Calculated properties

Task: estimate the DFT (PBE) result for a (100) slab of AgHf2 (I4/mmm) (6.4-Å-thick slab).
Answer: DOS within ~0.2 eV of EF 1.230 states/eV per atom

Task: estimate the DFT-LDA result for a film with its surfaces parallel to the (100) planes of Ni4WHf (approximately 8 Å in thickness, {001}-oriented in the parent tetragonal frame, platinum in place of the outermost nickel).
Answer: DOS within ~0.2 eV of EF 0.890 states/eV per atom

Task: estimate the r2SCAN meta-GGA result for a (100) slab of PtZrGe2 (Pmn21) (4.1-Å-thick slab).
Answer: DOS within ~0.2 eV of EF 0.406 states/eV per atom

Q: What does DFT (PBE) give for a (110) slab of CuNi2Co (P4mm) (3.5-Å-thick slab)?
A: The DOS within ~0.2 eV of EF is 1.483 states/eV per atom, the spin polarization ratio near the Fermi energy is -77.08 % and the largest on-site spin moment is 1.880 μ_B.

Task: estimate the PBE+D3(BJ) result for a sheet of MoTe2 (P21/m) (1 layer).
Answer: DOS within ~0.2 eV of EF 0.260 states/eV per atom

Task: estimate the DFT (PBE) result for a (110) slab of ordered Zr0.5Hf0.5N (P4/mmm) (4.5-Å-thick slab).
Answer: DOS within ~0.2 eV of EF 0.472 states/eV per atom

Q: What does r2SCAN meta-GGA give for bcc Nb?
A: The DOS within ~0.2 eV of EF is 1.459 states/eV per atom and the mean Fermi velocity ⟨vF⟩ is 5.831 10⁵ m/s.

Q: What does DFT (PBE) give for the (110) surface of V2ZnAl (P4/mmm) (3.7 Å film) (remark: doubtful)?
A: The DOS within ~0.2 eV of EF is 0.561 states/eV per atom.